HSE06 gives monoclinic RbCa2Mo2O8(OH)·H2O (Cm) a formation energy of -2.14 eV/atom.

r2SCAN gives orthorhombic BaCu3Al2 (Cmcm) a volume of 18.6 Å³/atom.

r2SCAN predicts that the rhombohedral Zr2WRe3 (10-14) surface (R-3) has a surface energy of 3.10 J/m2.

r2SCAN+D4 gives trigonal V3Te3I (P3m1) (remark: the magnetic order is undecided) a net magnetic moment of 0.00 μB/atom.